| compound | space group | functional | energy of formation [eV per atom] |
|---|---|---|---|
| GaVO$_{4}$ (gallium vanadate) | Cmcm | LDA | -2.43 |